Computed values

Calculations on the initial uptake of bis(ethylbenzene)molybdenum after the inhibitor 3-hexyne (100 Pa; a layer with a one-molecule gap in each cell wherever it stays) on pristine Mo(110) compared to a-SiO₂ with a surface OH density of 4.1 per nm² (precursor partial pressure 10 Pa) with transition-state theory on optB88-vdW//r2SCAN+rVV10 (no better than guessing on published processes) (remark: r2SCAN+rVV10 missed its lab check on sticking probabilities; first steps on ideal surfaces, not a film's selectivity; one patch of a glass that a learned potential made; the limits are for a further step that takes 1 s or no time; the slab has a lower form; this approach missed its lab check on selectivity; uptake on Mo(110) is rough; uptake on SiO2 is rough) yield a lower limit of log_10[R_uptake(Mo(110))/R_uptake(SiO₂)] at 150 °C of -2.0, a lower limit of log_10[R_uptake(Mo(110))/R_uptake(SiO₂)] at 250 °C of -0.8, a lower limit of log_10[R_uptake(Mo(110))/R_uptake(SiO₂)] at 350 °C of -0.7, an upper limit of log10(R_Mo(110)/R_SiO₂) for uptake at 150 °C of 1.2, an upper limit of log10(R_Mo(110)/R_SiO₂) for uptake at 250 °C of 3.5 and an upper limit of log10(R_Mo(110)/R_SiO₂) for uptake at 350 °C of 5.2.